{"formula": "monoclinic La3ScN2O3", "sg": "Cm", "xc": "DFT-HSE06", "average distance from La to its 3 nearest neighbors [Å]": 2.391, "average distance from Sc to its 3 nearest neighbors [Å]": 2.105}